{"formula": "BIn₃N₃Sb", "sg": "P3m1", "xc": "LDA", "remark": "doubtful: it includes the strain energy of another functional's geometry", "formation energy [eV per atom]": 0.07}
{"formula": "Fe2NiAl3", "sg": "P4/mmm", "xc": "rev-vdW-DF2+SOC", "density of states within about 0.2 eV of the Fermi level [states/eV per atom]": 0.790, "largest spin moment on one atom [μB]": 0.448, "largest orbital moment on one atom, in size [μB]": 0.030}
{"formula": "CoNb₂Ru₅Ta₂", "sg": "Cm", "case": "Cm-ordered, unlike-pair fraction 80%", "xc": "PBEsol", "remark": "doubtful: it relaxed to a cell whose proportions differ from the given one's by over 8%", "density of states within about 0.4 eV of the Fermi level [states/eV per atom]": 0.641}
{"formula": "CoNi₃Ti₄", "sg": "Cm", "case": "Cm-ordered, unlike-pair fraction 25%", "xc": "r²SCAN+rVV10", "volume [Å³ per atom]": 13.2}